According to r²SCAN+U, FeScF6 (space group R-3) has a NN Fe–F separation of 1.94 Å and a NN Sc–F separation of 2.02 Å.
According to r²SCAN, ZnPtTeO6 (space group P-31c) has a NN Te–O separation of 1.95 Å, a NN Pt–O separation of 2.01 Å and a NN Zn–O separation of 2.14 Å.
According to r²SCAN, Nd(OH)2Cl (space group P21/m) has a NN O–H separation of 0.96 Å, a NN Nd–O separation of 2.42 Å and a NN H–Cl separation of 2.55 Å.
At the r²SCAN level, Lu2MgS4 (space group Fd-3m) shows a NN Mg–S separation of 2.48 Å and a NN Lu–S separation of 2.68 Å.
According to r²SCAN+U, Mg2MnO4 (space group Cmmm) has a NN Mn–O separation of 1.90 Å and a NN Mg–O separation of 2.09 Å.
According to r²SCAN, LiAgV2O4F4 (space group P2/c) has a NN V–O separation of 1.61 Å, a NN V–F separation of 1.84 Å, a NN Li–F separation of 1.99 Å and a NN Ag–O separation of 2.33 Å.
At the r²SCAN level, Rh2UO6 (space group P42/mnm) shows a NN Rh–O separation of 2.01 Å and a NN U–O separation of 2.08 Å.
At the r²SCAN level, Nb2Se (space group C2/m) shows a NN Nb–Se separation of 2.63 Å.
According to r²SCAN, CuRhF6 (space group R-3) has a NN Cu–F separation of 1.94 Å and a NN Rh–F separation of 1.94 Å.
At the r²SCAN+rVV10 level, Ba4In2Te2Se5 (space group P4/mbm) shows a NN In–Se separation of 2.56 Å, a NN In–Te separation of 2.82 Å and a NN Ba–Se separation of 3.18 Å.
At the r²SCAN+rVV10 level, HfTe5 (space group Cm) shows a NN Te–Te separation of 2.90 Å and a NN Hf–Te separation of 2.92 Å.
According to r²SCAN, Ba(PF6)F (space group P-1) has a NN P–F separation of 1.60 Å and a NN Ba–F separation of 2.52 Å.
According to r²SCAN+U, Mg2Ni2Ta2O9 (space group P-3c1) has a NN Ta–O separation of 1.90 Å, a NN Mg–O separation of 2.02 Å and a NN Ni–O separation of 2.08 Å.
According to r²SCAN, monoclinic Cu2O(SeO3) has a NN Se–O separation of 1.70 Å and a NN Cu–O separation of 1.92 Å.
At the r²SCAN level, Mg2C3 (space group Pnnm) shows a NN C–C separation of 1.32 Å and a NN Mg–C separation of 2.19 Å.
According to r²SCAN+rVV10, PtP2O6F2 (space group P-3) has a NN P–O separation of 1.52 Å, a NN P–F separation of 1.54 Å and a NN Pt–O separation of 1.99 Å.
According to r²SCAN, MgB7 (space group Imma) has a NN B–B separation of 1.74 Å and a NN Mg–B separation of 2.17 Å.
According to r²SCAN+rVV10, Cs2AgAuCl6 (space group I4/mmm) has a NN Au–Cl separation of 2.34 Å, a NN Ag–Cl separation of 2.40 Å and a NN Cs–Cl separation of 3.62 Å.
According to r²SCAN+U, elpasolite-type (NH4)2NaFeF6 has a NN N–H separation of 1.02 Å, a NN Fe–F separation of 1.94 Å and a NN Na–F separation of 2.32 Å.
At the r²SCAN level, KLi6TaO6 (space group R-3m) shows a NN Li–O separation of 1.94 Å, a NN Ta–O separation of 2.01 Å and a NN K–Li separation of 2.94 Å.
According to r²SCAN, Na2S4O6·2H2O (space group C2) has a NN H–O separation of 0.97 Å, a NN S–O separation of 1.46 Å, a NN S–S separation of 2.01 Å and a NN Na–O separation of 2.34 Å.
At the r²SCAN level, kesterite Ag2ZnGeS4 (space group I-4) shows a NN Ge–S separation of 2.23 Å, a NN Zn–S separation of 2.33 Å and a NN Ag–S separation of 2.54 Å.
According to r²SCAN+rVV10, N (space group P42/mnm) has a NN N–N separation of 1.09 Å.
At the r²SCAN level, CuInMo2O8 (space group C2/c) shows a NN Mo–O separation of 1.79 Å, a NN Cu–O separation of 2.05 Å and a NN In–O separation of 2.10 Å.